DFT results

Within DFT-PBE, As2Ga3P (space group No. 156) is found to have an E_f of -0.36 eV/atom.
ordered Mg0.5Zn0.5O (space group No. 31) was studied in DFT (LDA) (remark: doubtful: it includes the strain energy of another functional's geometry), where its E_f equals -2.31 eV/atom.
OSe5 (space group No. 5) was studied in MACE-MPA-0+D3(BJ) (machine-learned potential), where its E_f equals -0.08 eV/atom.
C2GaV (space group No. 156) was studied in revPBE, where its E_f equals 0.46 eV/atom.
Within vdW-DF, MnFePt3Ni3 (space group Pmm2) (remark: doubtful: it includes the strain energy of another functional's geometry) is found to have an E_f of -0.19 eV/atom.
Within DFT-PBE, CdMnS2 (space group I-42d) is found to have an E_f of -0.65 eV/atom.
S6SnSr2Zr (space group No. 164) was studied in DFT-PBE, where its E_f equals -1.31 eV/atom.
Within DFT-PBE, ordered Hg0.5Zn0.5Se (space group No. 156) (remark: doubtful: it includes the strain energy of another functional's geometry) is found to have an E_f of -0.42 eV/atom.